First-principles data

Task: estimate the r2SCAN+rVV10 with HSE06 band edges result for the cubic KBr(100)/trigonal CaCd$_{2}$Sb$_{2}$(10-11) interface.
Answer: valence band discontinuity ΔE$_{v}$ (positive if higher in KBr) -3.84 eV and conduction band discontinuity ΔE$_{c}$ (positive if higher in KBr) 1.10 eV